Co(PF6)2 (space group P-1) by r2SCAN+U+rVV10 -> AFM ordering temperature (T_N) 0.85 K, T_ord (mean field) 1.9 K, Weiss constant θ -1.6 K, bandwidth of the spin-wave dispersion 0.36 meV, maximum spin-wave velocity 0.20 km s⁻¹, smallest spin wave velocity 0.01 km s⁻¹
Mn2NbGa (space group Fm-3m) by r2SCAN meta-GGA -> Mn–Ga nearest-neighbor distance 2.69 Å, Mn–Nb nearest-neighbor distance 2.69 Å